At the r2SCAN ΔSCF on r2SCAN+rVV10 geometries level, a Cl atom (in Cl2Hf; bonded to Hf; accepting an H bond from O; one of 2 alike) of the adsorbed product of the step O-HfCl3* + H → O-HfCl2* + HCl (earlier: HfCl4 binds at O-H and loses Cl as HCl) on α-cristobalite SiO₂(101) surface with 4.9 single silanol groups per nm² (adsorbed at a surface density of 0.61 × 10¹⁴ per cm²) (remark: not checked against measurements; the product may have lower forms) shows a Cl 2p3/2 core-electron binding energy shift (ΔCEBE) relative to Cl bound to Hf in an isolated HfCl₄ molecule of -1.79 eV, an initial-state contribution to the chlorine 2p3/2 chemical shift from chlorine bonded to hafnium in HfCl₄ vapour of -1.06 eV and a final-state contribution to the Cl 2p3/2 core-level shift relative to Cl bonded to Hf in gas-phase HfCl₄ of -0.73 eV.